Compound & Space group & Functional & DOS near EF (about ±0.2 eV) [states/eV per atom] \\
\hline
MoVC2 & #194 & EV93 & 0.755 \\
La2Ga3Ge & Pmm2 & HSE06 & 0.309 \\